Simulation summary

We ran PBEsol ΔSCF on r2SCAN+rVV10 geometries on an S atom (bonded to 2 H, and to Ga of the surface) of intact adsorbed H2S on bare GaAs(110) surface (surface concentration Γ = 0.74 nm⁻²) (remark: its lab check passed, but had no case like this) and found that its core-level S 2p3/2 binding energy (from the vacuum level of the adsorbate-free surface, calibrated to one measured line) is 168.42 eV.

We ran PBEsol ΔSCF on r2SCAN+rVV10 geometries on an S atom (in C2H5S; bonded to C, and to 3 W of the surface) of reacted EtSH (split into C2H5S (on W) and H (on W)) on W(110), with half a layer of O in threefold hollows (2×1) (coverage 0.88 per nm²) (remark: its lab check passed, but had no case like this; other products may be lower) and found that its core-level S 2p3/2 binding energy (from the Fermi level, calibrated to one measured line) is 162.62 eV.